Computed values

| Crystal | Space group | Case | Theory | Theoretical bandgap [eV] |
|---|---|---|---|---|
| Ag2GeSSe2 | Cmc21 | (100) surface, 6.1 Å film | DFT-LDA | 1.0 |
| SrCaSeS$_{3}$ | Aem2, No. 39 | - | HSE | 1.9 |